DFT results

compound & symmetry & system & functional & remark & electron effective mass [m_e] \\
\hline
Y$_2$LuScO$_6$ & P2$_1$/c, no. 14 & - & r²SCAN & doubtful & 2.68 \\
ordered Hf$_{0.25}$Zr$_{0.75}$S$_2$ & P2/m, no. 10 & 2D form, layer number N = 1 & PBEsol & doubtful & 0.48 \\
HfSSe & C2/c & sheet, 2 layers & r²SCAN+D3(BJ) & doubtful & 0.43 \\
SrV$_2$O$_6$ (strontium metavanadate) & C2/m, no. 12 & - & r²SCAN & doubtful & 1.93 \\
WMoS2Se2 & Pmc21 & sheet, 1 layer & LDA & - & 0.41 \\
Ba$_2$MgS$_2$I$_2$ & I4/mmm, no. 139 & - & vdW-DF3-opt1 & - & 0.49 \\
SnSi$_2$N$_4$ & Pm, no. 6 & - & r²SCAN+rVV10 & - & 0.38 \\
MnGa$_2$O$_4$ (manganese gallate) & C2/m, no. 12 & - & PBEsol & not the ground state; doubtful: the gap is so narrow that the bands may be inverted & 0.31 \\
Sn$_3$O$_4$ (tritin tetroxide) & P2$_1$/c, no. 14 & 2D form, layer number N = 1 & BEEF-vdW & - & 0.75 \\
Al$_2$SSe$_2$ & Imm2, no. 44 & - & HISS & - & 0.37 \\
Ba2GeTe4 & P21/m & - & r²SCAN & doubtful & 0.64 \\
Na$_2$Li$_2$PbSb$_2$ & R$\bar{3}$m, no. 166 & - & optB88-vdW & - & 0.19 \\